amorphous HfO2 on amorphous Al2O3, O atom (bonded to 3 Al at 1.77 to 1.92 Å; 4.6 Å from the defect's centre; 2.5 Å into the amorphous Al2O3 from the interface) at an O vacancy (charge +2; 0.1 Å into the amorphous Al2O3 from the interface) in a stack by PBEsol ΔSCF on HSE06 geometries (remark: atoms' shifts narrowly missed their lab check; one small model of the interface; includes a wider rearrangement of the stack; atoms move off their sites; a lower structure may be missing) → O 1s core-level shift with respect to the mean binding energy in the interior of a-Al2O3 without the defect 0.66 eV, O 1s initial-state shift with respect to the average binding energy in the interior of the amorphous Al2O3 without the defect 0.65 eV, screening contribution to the O 1s binding-energy shift with respect to the average inside the a-Al2O3 without the defect 0.01 eV
Wulff-shaped particle of α-PbO2-type (Pbcn) TiO2, with water at a chemical potential of -1.5 eV from a free molecule's energy at 0 K, from bulk and surface energies alone by PBEsol on r2SCAN+rVV10 geometries (remark: the same calculation in r2SCAN+rVV10 missed its lab check; probably wrong, as the bulk phases come out in the wrong order) → equivalent sphere diameter above which it is more stable than the rutile (P42/mnm) phase (at that phase's density) 24 nm
bare bixbyite In2O3(111), surface In atom (bonded to 5 O, and to O of the adsorbate; 1.0 Å below the adsorbate-free surface's top heavy atom; one of 3 alike) beside reacted H2O2 (split into HO2 (on In) and H (on O)), coverage 0.56 per nm² by r2SCAN+rVV10 (remark: other products may be lower) → minimum In–O bond length 2.13 angstrom, longest In–O bond length 2.26 angstrom, distance from surface In to the bonded O atom of the adsorbate 2.40 angstrom
the transition state of the gas-phase ligand exchange InCl3 + SiH(CH3)3 → InHCl2 + SiCl(CH3)3, singlet path by ωB97X-D3(BJ) → d(Si–Cl) of the forming bond 2.57 angstrom, Mayer bond order (MBO) of the Si–Cl bond being formed 0.47
hafnium zirconate (HfZrO4) [#7], scandium–vacancy defect pair (Sc_{Hf}–V_{O}), on the O site with 2 Hf + 1 Zr neighbours at a mean 2.11 Å, net spin 1 μB at charge 0 and 0 μB at charge -1, in a metastable form at charge -1 by HISS + one-dimensional multiphonon theory with HSE06 coupling (remark: depends on where the coupling is taken; such values missed their lab check badly, and real capture can be far faster) → electron-capture cross section of the 0 charge state at room temperature, direct multiphonon process 5.6e-15 cm²
hydroxylated α-cristobalite SiO2(101) (single silanols, 4.9 OH/nm²), loss peak (mostly the O-H stretch of weakly hydrogen-bonded OH bonded to Si) in the infrared difference spectrum (after less before, reacting groups only, field normal to the surface, 20 cm-1 line width) of the step O-SiMe3* + SiH(NMe2)3 → O-SiH(NMe2)2* + SiMe3(NMe2) (earlier: SiMe3(NMe2) binds at O-H and loses NMe2 as HNMe2), 1.6 nm² cell by r2SCAN+rVV10 (remark: such values missed their lab check in r2SCAN+rVV10; the product may have lower forms) → harmonic frequency ω 3695 cm^-1
monoclinic ZrO2 [P21/c], Al on Zr's site next to N on O's site, charge +3, spin 1/2, on the O site with 3 Zr at a mean 2.09 Å, about C1 symmetry, nucleus: Zr with 7 O at 2.07 to 2.31 Å, 3.23 Å from the atom with the most spin by PBEsol on HSE06 geometries (remark: the isotropic part is numerically unsure by about 3 MHz; the isotropic part lacks core polarization) → isotropic component of the ⁹¹Zr hyperfine tensor -21.9 MHz
clean GaN(10-10) surface, ordered monolayer of the carboxylic acid C19H38O2 (R-COOH → RCOO* + H*, R = octadecyl, H* on a surface anion), 2.43 molecules per nm², 2 per cell by rev-vdW-DF2 (remark: this kind of calculation missed its lab check; such tilts were far too large) → mean θ_tilt (tail axis to surface normal) 65 degrees
TaCl5 on TaSi2(10-12) with Si termination and an Cl precoverage of 7.9 per nm², 1.53 nm² cell by rev-vdW-DF2 (remark: this method missed its lab check on clean surfaces; the surface itself rearranges; the layer rearranges into a lower form than its reference; may include a further rebuilding of the surface) → adsorption energy, with more negative values meaning stronger binding -0.42 eV
MoO2(acac)2 adsorbed on Mo(321) precovered with 5.4 Si per nm², 1.67 nm² cell, acac: acetylacetonate by optB88-vdW//rev-vdW-DF2 (remark: the same calculation in rev-vdW-DF2 missed its lab check on clean surfaces; an adsorbed state may be short-lived; the clean surface was searched harder than the layer; it binds differently on the clean surface) → change in adsorbate binding energy from the clean surface (positive = weakened, negative = strengthened) 2.87 eV
galena (lead monosulfide), substitutional selenium impurity at the sulfur site, in the growth that favours it most, with chemical potentials relative to the elements of 0 eV for Se and -0.01 eV for S by r2SCAN+rVV10 with HSE06 band edges (remark: not checked against measurements) → formation energy in the 0 charge state with the Fermi level at the valence band maximum 0.05 eV, midgap formation energy 0.05 eV
reaction Ru(Me-amd)2(CO)2(g) + AlH(CH3)2(g) → RuAl(s) + 3 C2H4(g) + 4 HCN(g) + 2 CO(g) + 9/2 H2(g), Me-amd: N,N'-dimethylacetamidinate by optB88-vdW//rev-vdW-DF2 (remark: this method missed its lab check, putting depositions too far uphill) → ΔE_elec of reaction 9.01 eV, ΔG at 200 °C with each gas at 1 bar 0.15 eV, ΔG at 300 °C with each gas at 1 bar -1.40 eV, ΔG at 400 °C with each gas at 1 bar -2.96 eV
oxygen vacancy near the a-ZrO2/a-Al2O3 interface, 5.4 Å into the amorphous ZrO2 from interface 1, total charge +2, reaction: H in the O vacancy + H on a nearby anion → the vacancy + H2 by HISS (remark: one path at one site in one model; not checked against measurements) → forward activation energy 0.63 eV, reverse reaction barrier 0.61 eV, reaction energy 0.02 eV
lone Mo adatom at a square-microfaceted A step on Al(111) by r2SCAN+rVV10 (remark: this method missed its lab check on barriers; the adatom is metastable, as it's lower once it enters or rearranges the surface) → terrace hopping barrier, upper terrace 0.129 eV, energy barrier for hops parallel to the step, at its lower edge 0.634 eV, energy barrier for an adatom at the upper step edge to hop down to the lower terrace 0.792 eV, saddle-point energy for hopping down the step relative to the terrace-diffusion saddle point 0.523 eV, step-edge (Ehrlich–Schwoebel) barrier for interlayer exchange, descent saddle minus terrace saddle -0.270 eV
bulk diffusion of Mn in Ru by RPBE (remark: the same calculation in r2SCAN missed its lab check) → relative energy of substitutional Mn, referenced to the most stable Mn state there 0.00 eV, energy of the Mn_Ru–v_Ru pair above the most favourable Mn configuration there 2.66 eV
niobium subnitride (Nb2N) [#162], lithium at an interstitial site by PBEsol on r2SCAN geometries (remark: not checked against measurements) → dissolution energy of Li, referenced to bulk Li 3.65 eV
Si(110) with a single hydrogen atom chemisorbed on each first-layer silicon atom, etch step H2O2(g) → H2O (near the surface, with no covalent bond to it) + O (on the site's own Si and its neighbour Si), with the surface's Si-Si (the named bond) parted (the first reaction of H2O2 near the Si-Si chain bond of (*Si)(*SiH)2SiH), 1.25 nm² cell by r2SCAN+rVV10 → ZPE correction to the activation energy from the adsorbed state -0.05 eV, ΔE_ZPE of the transition state vs. separated reactants -0.03 eV, ZPE correction to the reactant adsorption energy 0.02 eV, vibrational zero-point correction to the product energy with respect to the infinitely separated reactants 0.04 eV
hydroxylated h-La2O3(0001) with 10.0 OH nm⁻², surface O atom (bonded to H and 2 La; accepting an H bond from N; 0.1 Å above the adsorbate-free surface's top heavy atom) beside intact adsorbed aniline, coverage 0.83 per nm² by PBEsol ΔSCF on r2SCAN+rVV10 geometries (remark: its lab check passed, but had no case like this; one of several forms of this termination; the surface is metastable, as it has a lower form; the substrate's O line converged slowly; a bond of the surface opens; a little less sure, as it converged slowly) → O 1s CLS relative to the substrate component 2.23 eV
B-diniobium pentoxide, substitutional cerium impurity at the niobium site by DD-RSH-CAM → nearest-neighbor Ce-O distance (charge state +3) 2.12 angstrom, magnitude of the Ce displacement from its lattice site for defect charge +3 0.08 angstrom, nearest-neighbor Ce-O distance (charge state -1) 2.02 angstrom, magnitude of the Ce displacement from its lattice site for defect charge -1 0.11 angstrom, nearest-neighbor Ce-O distance (charge state -2) 2.18 angstrom, magnitude of the Ce displacement from its lattice site for defect charge -2 0.19 angstrom
clean Re(0001), ordered monolayer of the amine C8H19N (R-NH2 → RNH2*, R = octyl) by r2SCAN+rVV10 on rev-vdW-DF2 geometries (remark: this kind of calculation missed its lab check) → most stable coverage by energy per molecule (among 3.81, 4.36 and 5.08) 3.81 molecules/nm²
W substituting for Cu at the (211) twin boundary in θ-CuAl2, most stable site, one solute atom per 0.74 nm² by r2SCAN meta-GGA → distance from the W solute to the nearest Cu atom 2.49 angstrom, distance from the W solute to the nearest Al atom 2.53 angstrom, W solute Voronoi volume 13.5 Å³
gaseous InI3, name: indium triiodide by binary-encounter-Bethe (BEB) theory on Hartree-Fock orbitals with an ωB97M-V threshold (remark: not checked against measurements) → k_ion (Maxwellian electrons, k_BT = 2 eV) 9.7e-16 m³/s
calcium difluoride (CaF2) [#225], sodium–vacancy defect pair (Na_{Ca}–V_{F}), in its lowest form at each charge by r2SCAN meta-GGA (remark: the supercell may bias an open shell's anisotropy; not checked against measurements) → slope of defect formation energy vs. (001) biaxial tensile strain, charge state -1, Fermi level at VBM -39 meV/%, strain derivative of the defect formation energy for uniaxial stress along [110] (tensile strain positive), charge state -1, E_F at the VBM, minimum over defect orientations -10 meV/%, max. dE_f/dε over orientations (uniaxial stress ∥ [110], tensile ε > 0, q = -1, E_F = E_VBM) -10 meV/%
magnesium monoxide (MgO) [#225], substitutional zirconium impurity at the magnesium site, charge +1, 1 unpaired electron, no free-carrier scattering, 1e20 defects/cm³ by r2SCAN + T-matrix and Boltzmann transport (remark: this method missed its lab check on dopants that give free carriers; the defect's scattering is probably a little low; leaves out scattering by the defect's spin or reorientation) → thermal conductivity (lattice part, 200 K) 55.7 W/m-K, thermal conductivity (lattice part, 400 K) 29.8 W/m-K, thermal conductivity (lattice part, 600 K) 20.0 W/m-K